Sr2PtAgAs2 in P-6m2, neutral Pt-on-Ag antisite, 24-atom cell, from the pure elements
functional: BLYP
remark: doubtful: it includes the strain energy of another functional's geometry
E_f: -0.96 eV

LaTi3Si4 in No. 6, neutral Si vacancy (site 3 of 4), 32-atom supercell, elemental reference states
functional: LDA
E_f: 3.19 eV

InGaAl4As6 in No. 3, neutral As vacancy (next to 2 Al, 1 Ga and 1 In), 24-atom supercell, elemental reference states
functional: WC
remark: doubtful: it includes the strain energy of another functional's geometry
E_f: 3.07 eV

Co3NiSi4 in R3, neutral Ni vacancy, 32-atom cell, from the pure elements
functional: r²SCAN
remark: doubtful: it includes the strain energy of another functional's geometry
E_f: 1.17 eV

spinel ZnGa2O4 in Fd-3m, neutral O vacancy, 28-atom cell, from the pure elements
functional: SevenNet-0 (machine-learned potential)
E_f: 5.45 eV

GaAl3As2SbP in No. 6, neutral interstitial As, 32-atom supercell, elemental reference states
functional: PBEsol
E_f: 2.45 eV

BiSb5Te9 in No. 1, neutral Te vacancy (site 6 of 9), 30-atom supercell, elemental reference states
functional: revPBE+D3(BJ)
remark: doubtful: it includes the strain energy of another functional's geometry
E_f: 2.37 eV

SnSi2C3 in P3m1, neutral C-on-Si antisite (site 2 of 2), 54-atom cell, from the pure elements
functional: SevenNet-0 (machine-learned potential)
E_f: 4.80 eV